{"compound": "PoO2", "space_group": "Fm-3m", "method": "r²SCAN", "volumetric mass density [g/cc]": 9.85, "crystal binding energy relative to isolated atoms [eV per atom]": 3.60, "expt.": "density = 8.96 g/cm³"}
{"compound": "Mg9Sb2AsN3", "space_group": "P-3m1", "method": "r²SCAN+rVV10", "volumetric mass density [g/cc]": 4.06, "energy above the convex hull of competing phases [meV atom⁻¹]": 6, "crystal binding energy relative to isolated atoms [eV per atom]": 3.45}
{"compound": "Cd(OH)F", "space_group": "P6_3mc", "method": "r²SCAN+rVV10", "volumetric mass density [g/cc]": 5.37, "energy above the convex hull of competing phases [meV atom⁻¹]": 53, "crystal binding energy relative to isolated atoms [eV per atom]": 3.52}
{"compound": "Ca2MgTe3", "space_group": "P6_3/mmc", "method": "r²SCAN+rVV10", "volumetric mass density [g/cc]": 4.50, "energy above the convex hull of competing phases [meV atom⁻¹]": 38, "crystal binding energy relative to isolated atoms [eV per atom]": 3.88}
{"compound": "Ta48Ge15Sb", "space_group": "P1", "method": "r²SCAN", "volumetric mass density [g/cc]": 14.76, "energy above the convex hull of competing phases [meV atom⁻¹]": 62, "crystal binding energy relative to isolated atoms [eV per atom]": 7.17, "total density of states (TDOS) at EF [per eV per atom]": 0.54}
{"compound": "Mg5Rh2Pd", "space_group": "Immm", "method": "r²SCAN", "volumetric mass density [g/cc]": 5.58, "energy above the convex hull of competing phases [meV atom⁻¹]": 32, "crystal binding energy relative to isolated atoms [eV per atom]": 3.41, "total density of states (TDOS) at EF [per eV per atom]": 0.27}
{"compound": "PdAlO4", "space_group": "I4_1md", "method": "r²SCAN", "volumetric mass density [g/cc]": 5.60, "energy above the convex hull of competing phases [meV atom⁻¹]": 101, "crystal binding energy relative to isolated atoms [eV per atom]": 4.68, "total density of states (TDOS) at EF [per eV per atom]": 0.13}
{"compound": "Na3CaBiO5", "space_group": "C2/m", "method": "r²SCAN+rVV10", "volumetric mass density [g/cc]": 5.16, "energy above the convex hull of competing phases [meV atom⁻¹]": 7, "crystal binding energy relative to isolated atoms [eV per atom]": 4.16}
{"compound": "YMg2TaO6", "space_group": "Pc", "method": "r²SCAN", "volumetric mass density [g/cc]": 6.17, "energy above the convex hull of competing phases [meV atom⁻¹]": 72, "crystal binding energy relative to isolated atoms [eV per atom]": 6.50}
{"compound": "Li4CaW3O12", "space_group": "P2/c", "method": "r²SCAN", "volumetric mass density [g/cc]": 6.21, "energy above the convex hull of competing phases [meV atom⁻¹]": 28, "crystal binding energy relative to isolated atoms [eV per atom]": 5.85}
{"compound": "Li2CaHf2N4", "space_group": "R-3m", "method": "r²SCAN", "volumetric mass density [g/cc]": 7.65, "energy above the convex hull of competing phases [meV atom⁻¹]": 0, "crystal binding energy relative to isolated atoms [eV per atom]": 5.69}
{"compound": "W8OsSi18", "space_group": "I4/mmm", "method": "r²SCAN", "volumetric mass density [g/cc]": 9.97, "energy above the convex hull of competing phases [meV atom⁻¹]": 57, "crystal binding energy relative to isolated atoms [eV per atom]": 6.05, "total density of states (TDOS) at EF [per eV per atom]": 0.19}
{"compound": "X2-Sc2SiO5", "method": "r²SCAN", "volumetric mass density [g/cc]": 3.51, "energy above the convex hull of competing phases [meV atom⁻¹]": 15, "crystal binding energy relative to isolated atoms [eV per atom]": 6.92, "expt.": "density = 3.52 g/cm³ (monoclinic C2/c, single crystal)"}
{"compound": "LiLa3SnTe3", "space_group": "P2_1/m", "method": "r²SCAN", "volumetric mass density [g/cc]": 5.65, "energy above the convex hull of competing phases [meV atom⁻¹]": 37, "crystal binding energy relative to isolated atoms [eV per atom]": 4.44, "total density of states (TDOS) at EF [per eV per atom]": 0.03}
{"compound": "Hf6N2Po", "space_group": "C222_1", "method": "r²SCAN", "volumetric mass density [g/cc]": 13.35, "crystal binding energy relative to isolated atoms [eV per atom]": 6.48, "total density of states (TDOS) at EF [per eV per atom]": 0.41}
{"compound": "Sc3MgSb3Te", "space_group": "P4/mmm", "method": "r²SCAN", "volumetric mass density [g/cc]": 5.26, "energy above the convex hull of competing phases [meV atom⁻¹]": 48, "crystal binding energy relative to isolated atoms [eV per atom]": 4.01, "total density of states (TDOS) at EF [per eV per atom]": 0.10}
{"compound": "PmAlO3", "space_group": "Pnma", "method": "r²SCAN", "volumetric mass density [g/cc]": 6.96, "energy above the convex hull of competing phases [meV atom⁻¹]": -77}
{"compound": "IrBe", "space_group": "P-6m2", "method": "r²SCAN", "volumetric mass density [g/cc]": 14.70, "energy above the convex hull of competing phases [meV atom⁻¹]": 118, "crystal binding energy relative to isolated atoms [eV per atom]": 5.93, "total density of states (TDOS) at EF [per eV per atom]": 0.28}
{"compound": "RuB2", "space_group": "R-3m", "method": "r²SCAN", "volumetric mass density [g/cc]": 7.65, "energy above the convex hull of competing phases [meV atom⁻¹]": 37, "crystal binding energy relative to isolated atoms [eV per atom]": 6.50, "total density of states (TDOS) at EF [per eV per atom]": 0.42, "expt.": "RuB2 (Pmmn): density = 7.567 g/cm³ (X-ray)"}
{"compound": "Co3IrPd2", "space_group": "Amm2", "method": "r²SCAN", "volumetric mass density [g/cc]": 12.39, "energy above the convex hull of competing phases [meV atom⁻¹]": 84, "crystal binding energy relative to isolated atoms [eV per atom]": 4.85, "total density of states (TDOS) at EF [per eV per atom]": 0.47}
{"compound": "Ni4SiTe7", "space_group": "P3m1", "method": "r²SCAN", "volumetric mass density [g/cc]": 6.88, "energy above the convex hull of competing phases [meV atom⁻¹]": 84, "crystal binding energy relative to isolated atoms [eV per atom]": 3.42, "total density of states (TDOS) at EF [per eV per atom]": 0.52}
{"compound": "Sr2InPaO6", "space_group": "P2_1/c", "method": "r²SCAN", "volumetric mass density [g/cc]": 6.87, "energy above the convex hull of competing phases [meV atom⁻¹]": -10, "crystal binding energy relative to isolated atoms [eV per atom]": 6.08}
{"compound": "MgRe2N4", "space_group": "P-3m1", "method": "r²SCAN", "volumetric mass density [g/cc]": 10.29, "energy above the convex hull of competing phases [meV atom⁻¹]": 276, "crystal binding energy relative to isolated atoms [eV per atom]": 5.40, "total density of states (TDOS) at EF [per eV per atom]": 0.09}
{"compound": "Ta2Ge2C", "space_group": "P-3m1", "method": "r²SCAN", "volumetric mass density [g/cc]": 10.83, "energy above the convex hull of competing phases [meV atom⁻¹]": 253, "crystal binding energy relative to isolated atoms [eV per atom]": 6.43, "total density of states (TDOS) at EF [per eV per atom]": 0.38}
{"compound": "Sn3Te", "space_group": "P4/mmm", "method": "r²SCAN+rVV10", "volumetric mass density [g/cc]": 6.81, "energy above the convex hull of competing phases [meV atom⁻¹]": 67, "crystal binding energy relative to isolated atoms [eV per atom]": 3.30, "total density of states (TDOS) at EF [per eV per atom]": 0.37}
{"compound": "NdNb3O9", "space_group": "Pna21", "method": "r²SCAN", "volumetric mass density [g/cc]": 6.03, "energy above the convex hull of competing phases [meV atom⁻¹]": 8}
{"compound": "Zr8TiNbZn2Sb4", "space_group": "I-42m", "method": "r²SCAN+rVV10", "volumetric mass density [g/cc]": 7.57, "energy above the convex hull of competing phases [meV atom⁻¹]": 1, "crystal binding energy relative to isolated atoms [eV per atom]": 5.30, "total density of states (TDOS) at EF [per eV per atom]": 0.67}
{"compound": "In2Si9C9O4", "space_group": "P3m1", "system": "no spin", "method": "r²SCAN+rVV10", "volumetric mass density [g/cc]": 4.19, "crystal binding energy relative to isolated atoms [eV per atom]": 6.10}
{"compound": "Sc3C2Cl", "space_group": "P-3m1", "method": "r²SCAN+rVV10", "volumetric mass density [g/cc]": 3.62, "energy above the convex hull of competing phases [meV atom⁻¹]": -62, "crystal binding energy relative to isolated atoms [eV per atom]": 6.14}
{"compound": "TaPd10Cu4", "space_group": "Immm", "method": "r²SCAN", "volumetric mass density [g/cc]": 11.68, "energy above the convex hull of competing phases [meV atom⁻¹]": 21, "crystal binding energy relative to isolated atoms [eV per atom]": 4.52, "total density of states (TDOS) at EF [per eV per atom]": 0.33}
{"compound": "Ag2HgGeTe2Se2", "space_group": "C2", "method": "r²SCAN+rVV10", "volumetric mass density [g/cc]": 6.61, "energy above the convex hull of competing phases [meV atom⁻¹]": 32, "crystal binding energy relative to isolated atoms [eV per atom]": 2.85}
{"compound": "Cu6IrO8", "space_group": "P-1", "method": "r²SCAN", "volumetric mass density [g/cc]": 7.17, "crystal binding energy relative to isolated atoms [eV per atom]": 4.25, "total density of states (TDOS) at EF [per eV per atom]": 0.126}